reduced-density amorphous InGaZnO$_4$ (ρ = 5.53 g cm⁻³), O atom (bonded to 1 Ga and 2 Zn; 3.65 Å from the defect) at interstitial H (charge +1; as a hydroxyl; nearest metals In at 2.5 Å, Zn at 2.6 Å, In at 2.6 Å, Zn at 2.7 Å and Ga at 2.9 Å) by HSE06 on r²SCAN geometries (remark: such values missed their lab check; a learned potential made the glass; includes a lasting rearrangement of the glass; the sign means little, as η is near 1) → C_Q (e²qQ/h) of ¹⁷O -5.22 MHz